Computed values

1. LaIr3Pt2 (space group P6/mmm, no. 191): PET-OMat-S (machine-learned potential) elastic stiffness constant C44 89.21 GPa, ν (Hill average) 0.317, longitudinal wave speed cL in a polycrystal 4.316 km/s, polycrystalline shear wave velocity 2.233 km/s, θD from the mean sound velocity 282.0 K
2. hexagonal diamond elemental silicon (space group P63/mmc, no. 194): PET-OMAD-S (machine-learned potential) elastic stiffness constant C44 41.03 GPa, ν (Hill average) 0.256, longitudinal wave speed cL in a polycrystal 8.077 km/s, polycrystalline shear wave velocity 4.625 km/s, θD from the mean sound velocity 563.3 K; vs measured: Si (Fd-3m): longitudinal speed of sound = 9.04 km/s; Si (cubic, Fd-3m): transverse speed of sound = 5.344 km/s (0 K); Si (diamond, Fd-3m): Debye temperature = 647 K (0 K); Si (phase not stated): Poisson's ratio = 0.22 (isotropic average)
3. CaYZn2Ge2 (space group P-3m1): PET-OMat-S (machine-learned potential) elastic stiffness constant C44 38.84 GPa, ν (Hill average) 0.212, longitudinal wave speed cL in a polycrystal 4.746 km/s, polycrystalline shear wave velocity 2.871 km/s, θD from the mean sound velocity 340.2 K
4. V3CrSe8 (space group P-3m1, no. 164): rVV10 (remark: doubtful) elastic stiffness constant C44 13.71 GPa, ν (Hill average) 0.249